Simulation summary

Calculations on conduction electrons in copper(I) tetracyanoborate (P4̄3m) with r²SCAN with spin–orbit coupling yield a Seebeck coefficient α for a doping density of 1e+18/cm³ at 600 K of -856 μV K⁻¹, a Seebeck coefficient α for a doping density of 1e+19/cm³ at 600 K of -658 μV K⁻¹, a Seebeck coefficient α for a doping density of 1e+20/cm³ at 600 K of -460 μV K⁻¹ and a Seebeck coefficient α for a doping density of 1e+21/cm³ at 600 K of -263 μV K⁻¹.
With HSE06 with spin–orbit coupling, we obtain for holes in rock-salt SrO (Fm-3m) a Seebeck coefficient α for a doping density of 1e+18/cm³ at 600 K of 845 μV K⁻¹, a Seebeck coefficient α for a doping density of 1e+19/cm³ at 600 K of 647 μV K⁻¹, a Seebeck coefficient α for a doping density of 1e+20/cm³ at 600 K of 450 μV K⁻¹ and a Seebeck coefficient α for a doping density of 1e+21/cm³ at 600 K of 265 μV K⁻¹.
Calculations on conduction electrons in Cu1 Ga1 Se3 Zn1 (Cm) with HSE06 with spin–orbit coupling yield a Seebeck coefficient α for a doping density of 1e+18/cm³ at 600 K of -322 μV K⁻¹, a Seebeck coefficient α for a doping density of 1e+19/cm³ at 600 K of -146 μV K⁻¹ and a Seebeck coefficient α for a doping density of 1e+20/cm³ at 600 K of -61 μV K⁻¹.
With HSE06 with spin–orbit coupling, we obtain for p-type carriers in Bi2 Ca1 Sr1 Zn1 (Cmc2₁) a Seebeck coefficient α for a doping density of 1e+18/cm³ at 600 K of -18 μV K⁻¹, a Seebeck coefficient α for a doping density of 1e+19/cm³ at 600 K of -5 μV K⁻¹ and a Seebeck coefficient α for a doping density of 1e+20/cm³ at 600 K of 71 μV K⁻¹.
Calculations on holes in AgMg2AlTe4 (I-42m) with r²SCAN with spin–orbit coupling yield a Seebeck coefficient α for a doping density of 1e+18/cm³ at 600 K of 628 μV K⁻¹, a Seebeck coefficient α for a doping density of 1e+19/cm³ at 600 K of 431 μV K⁻¹, a Seebeck coefficient α for a doping density of 1e+20/cm³ at 600 K of 246 μV K⁻¹ and a Seebeck coefficient α for a doping density of 1e+21/cm³ at 600 K of 97 μV K⁻¹.
With HSE06 with spin–orbit coupling, we obtain for electrons in Sc4Ti3O12 (P1) a Seebeck coefficient α for a doping density of 1e+18/cm³ at 600 K of -754 μV K⁻¹, a Seebeck coefficient α for a doping density of 1e+19/cm³ at 600 K of -555 μV K⁻¹, a Seebeck coefficient α for a doping density of 1e+20/cm³ at 600 K of -358 μV K⁻¹ and a Seebeck coefficient α for a doping density of 1e+21/cm³ at 600 K of -169 μV K⁻¹.
Calculations on conduction electrons in As1 In1 S4 (I4̄) with HSE06 with spin–orbit coupling yield a Seebeck coefficient α for a doping density of 1e+18/cm³ at 600 K of -558 μV K⁻¹, a Seebeck coefficient α for a doping density of 1e+19/cm³ at 600 K of -362 μV K⁻¹, a Seebeck coefficient α for a doping density of 1e+20/cm³ at 600 K of -177 μV K⁻¹ and a Seebeck coefficient α for a doping density of 1e+21/cm³ at 600 K of -73 μV K⁻¹.
With HSE06 with spin–orbit coupling, we obtain for electrons in BaMo2O5(SeO3)2 (Cmc21) a Seebeck coefficient α for a doping density of 1e+18/cm³ at 600 K of -700 μV K⁻¹, a Seebeck coefficient α for a doping density of 1e+19/cm³ at 600 K of -501 μV K⁻¹, a Seebeck coefficient α for a doping density of 1e+20/cm³ at 600 K of -304 μV K⁻¹ and a Seebeck coefficient α for a doping density of 1e+21/cm³ at 600 K of -110 μV K⁻¹.
With HSE06 with spin–orbit coupling, we obtain for p-type carriers in cubic double perovskite Sr₂GaSbO₆ a Seebeck coefficient α for a doping density of 1e+18/cm³ at 600 K of 791 μV K⁻¹, a Seebeck coefficient α for a doping density of 1e+19/cm³ at 600 K of 593 μV K⁻¹, a Seebeck coefficient α for a doping density of 1e+20/cm³ at 600 K of 395 μV K⁻¹ and a Seebeck coefficient α for a doping density of 1e+21/cm³ at 600 K of 202 μV K⁻¹.
With HSE06 with spin–orbit coupling, we obtain for p-type carriers in Ca1 Pt1 Si1 (P2₁3) a Seebeck coefficient α for a doping density of 1e+18/cm³ at 600 K of 14 μV K⁻¹, a Seebeck coefficient α for a doping density of 1e+19/cm³ at 600 K of 14 μV K⁻¹, a Seebeck coefficient α for a doping density of 1e+20/cm³ at 600 K of 14 μV K⁻¹ and a Seebeck coefficient α for a doping density of 1e+21/cm³ at 600 K of 14 μV K⁻¹.
Calculations on p-type carriers in γ-gallium selenide with r²SCAN with spin–orbit coupling yield a Seebeck coefficient α for a doping density of 1e+18/cm³ at 600 K of 525 μV K⁻¹, a Seebeck coefficient α for a doping density of 1e+19/cm³ at 600 K of 328 μV K⁻¹, a Seebeck coefficient α for a doping density of 1e+20/cm³ at 600 K of 149 μV K⁻¹ and a Seebeck coefficient α for a doping density of 1e+21/cm³ at 600 K of 41 μV K⁻¹.
Calculations on conduction electrons in Cr1 La6 O12 (R3̄) with HSE06 with spin–orbit coupling (remark: The electrons are so heavy that they may hop rather than move in bands, which the calculation assumes) yield a Seebeck coefficient α for a doping density of 1e+18/cm³ at 600 K of -811 μV K⁻¹, a Seebeck coefficient α for a doping density of 1e+19/cm³ at 600 K of -613 μV K⁻¹, a Seebeck coefficient α for a doping density of 1e+20/cm³ at 600 K of -414 μV K⁻¹ and a Seebeck coefficient α for a doping density of 1e+21/cm³ at 600 K of -213 μV K⁻¹.
With r²SCAN with spin–orbit coupling, we obtain for conduction electrons in Au2 F6 Pt1 (P2₁/c) (remark: The undoped crystal's own electrons and holes change the coefficient by 10 μV/K or more up to 10¹⁹ per cm³ at 600 K and up to 10²⁰ at 900 K, and the second set's often at heavier doping and lower temperature too. Those values, of which some even have their sign reversed, hang on the gap, and on giving electrons and holes the same relaxation time. r2SCAN usually makes a gap too narrow. HSE06 gives these bands a gap of 1.52 eV) a Seebeck coefficient α for a doping density of 1e+18/cm³ at 600 K of -209 μV K⁻¹, a Seebeck coefficient α for a doping density of 1e+19/cm³ at 600 K of -515 μV K⁻¹, a Seebeck coefficient α for a doping density of 1e+20/cm³ at 600 K of -342 μV K⁻¹ and a Seebeck coefficient α for a doping density of 1e+21/cm³ at 600 K of -154 μV K⁻¹.
Calculations on holes in La2NSeF (C2/m) with HSE06 with spin–orbit coupling yield a Seebeck coefficient α for a doping density of 1e+18/cm³ at 600 K of 757 μV K⁻¹, a Seebeck coefficient α for a doping density of 1e+19/cm³ at 600 K of 559 μV K⁻¹, a Seebeck coefficient α for a doping density of 1e+20/cm³ at 600 K of 361 μV K⁻¹ and a Seebeck coefficient α for a doping density of 1e+21/cm³ at 600 K of 163 μV K⁻¹.
Calculations on conduction electrons in Ag2 Cu1 P1 S4 (I4̄) with HSE06 with spin–orbit coupling yield a Seebeck coefficient α for a doping density of 1e+18/cm³ at 600 K of -406 μV K⁻¹, a Seebeck coefficient α for a doping density of 1e+19/cm³ at 600 K of -217 μV K⁻¹ and a Seebeck coefficient α for a doping density of 1e+20/cm³ at 600 K of -88 μV K⁻¹.
Calculations on p-type carriers in F8 Sb1 Y1 (P2₁/m) with r²SCAN with spin–orbit coupling (remark: The holes are so heavy that they may hop rather than move in bands, which the calculation assumes) yield a Seebeck coefficient α for a doping density of 1e+18/cm³ at 600 K of 823 μV K⁻¹, a Seebeck coefficient α for a doping density of 1e+19/cm³ at 600 K of 624 μV K⁻¹, a Seebeck coefficient α for a doping density of 1e+20/cm³ at 600 K of 426 μV K⁻¹ and a Seebeck coefficient α for a doping density of 1e+21/cm³ at 600 K of 224 μV K⁻¹.
Calculations on p-type carriers in Ca1 Cu1 Sc1 Te3 (P2₁/m) with r²SCAN with spin–orbit coupling (remark: The undoped crystal's own electrons and holes change the coefficient by 10 μV/K or more up to 10¹⁸ per cm³ at 300 K, up to 10¹⁹ at 600 K and up to 10²⁰ at 900 K, and the second set's often at heavier doping and lower temperature too. Those values, of which some even have their sign reversed, hang on the gap, and on giving electrons and holes the same relaxation time. r2SCAN usually makes a gap too narrow. HSE06 gives these bands a gap of 0.70 eV) yield a Seebeck coefficient α for a doping density of 1e+18/cm³ at 600 K of 40 μV K⁻¹, a Seebeck coefficient α for a doping density of 1e+19/cm³ at 600 K of 252 μV K⁻¹, a Seebeck coefficient α for a doping density of 1e+20/cm³ at 600 K of 168 μV K⁻¹ and a Seebeck coefficient α for a doping density of 1e+21/cm³ at 600 K of 52 μV K⁻¹.
Calculations on p-type carriers in K1 O8 P2 Sb1 (R3̄) with r²SCAN with spin–orbit coupling yield a Seebeck coefficient α for a doping density of 1e+18/cm³ at 600 K of 807 μV K⁻¹, a Seebeck coefficient α for a doping density of 1e+19/cm³ at 600 K of 608 μV K⁻¹, a Seebeck coefficient α for a doping density of 1e+20/cm³ at 600 K of 410 μV K⁻¹ and a Seebeck coefficient α for a doping density of 1e+21/cm³ at 600 K of 215 μV K⁻¹.
Calculations on conduction electrons in ordered GeTe₀.₇₅S₀.₂₅ (P2/c) with r²SCAN with spin–orbit coupling (remark: The undoped crystal's own electrons and holes change the coefficient by 10 μV/K or more up to 10¹⁹ per cm³ at 600 K and up to 10²⁰ at 900 K, and the second set's often at heavier doping and lower temperature too. Those values, of which some even have their sign reversed, hang on the gap, and on giving electrons and holes the same relaxation time. r2SCAN usually makes a gap too narrow. HSE06 gives these bands a gap of 0.65 eV) yield a Seebeck coefficient α for a doping density of 1e+18/cm³ at 600 K of -194 μV K⁻¹, a Seebeck coefficient α for a doping density of 1e+19/cm³ at 600 K of -418 μV K⁻¹, a Seebeck coefficient α for a doping density of 1e+20/cm³ at 600 K of -248 μV K⁻¹ and a Seebeck coefficient α for a doping density of 1e+21/cm³ at 600 K of -116 μV K⁻¹.
With HSE06 with spin–orbit coupling, we obtain for p-type carriers in Mg1 N2 Ti1 (Pnma) a Seebeck coefficient α for a doping density of 1e+18/cm³ at 600 K of 487 μV K⁻¹, a Seebeck coefficient α for a doping density of 1e+19/cm³ at 600 K of 292 μV K⁻¹ and a Seebeck coefficient α for a doping density of 1e+20/cm³ at 600 K of 120 μV K⁻¹.
With r²SCAN with spin–orbit coupling, we obtain for p-type carriers in zirconium molybdate (Pmn2₁) a Seebeck coefficient α for a doping density of 1e+18/cm³ at 600 K of 780 μV K⁻¹, a Seebeck coefficient α for a doping density of 1e+19/cm³ at 600 K of 582 μV K⁻¹, a Seebeck coefficient α for a doping density of 1e+20/cm³ at 600 K of 383 μV K⁻¹ and a Seebeck coefficient α for a doping density of 1e+21/cm³ at 600 K of 188 μV K⁻¹.
Calculations on p-type carriers in γ-palladium(II) chloride with HSE06 with spin–orbit coupling yield a Seebeck coefficient α for a doping density of 1e+18/cm³ at 600 K of 661 μV K⁻¹, a Seebeck coefficient α for a doping density of 1e+19/cm³ at 600 K of 464 μV K⁻¹, a Seebeck coefficient α for a doping density of 1e+20/cm³ at 600 K of 273 μV K⁻¹ and a Seebeck coefficient α for a doping density of 1e+21/cm³ at 600 K of 132 μV K⁻¹.
Calculations on holes in Cu2ZrTeS2 (C2/m) with HSE06 with spin–orbit coupling yield a Seebeck coefficient α for a doping density of 1e+18/cm³ at 600 K of 494 μV K⁻¹, a Seebeck coefficient α for a doping density of 1e+19/cm³ at 600 K of 301 μV K⁻¹ and a Seebeck coefficient α for a doping density of 1e+20/cm³ at 600 K of 112 μV K⁻¹.
With r²SCAN with spin–orbit coupling, we obtain for p-type carriers in Al1 Ge1 Te3 (P3̄1m) (remark: The undoped crystal's own electrons and holes change the coefficient by 10 μV/K or more up to 10¹⁸ per cm³ at 900 K, and the second set's often at heavier doping and lower temperature too. Those values hang on the gap, and on giving electrons and holes the same relaxation time. r2SCAN usually makes a gap too narrow. HSE06 gives these bands a gap of 1.39 eV) a Seebeck coefficient α for a doping density of 1e+18/cm³ at 600 K of 607 μV K⁻¹, a Seebeck coefficient α for a doping density of 1e+19/cm³ at 600 K of 412 μV K⁻¹, a Seebeck coefficient α for a doping density of 1e+20/cm³ at 600 K of 244 μV K⁻¹ and a Seebeck coefficient α for a doping density of 1e+21/cm³ at 600 K of 128 μV K⁻¹.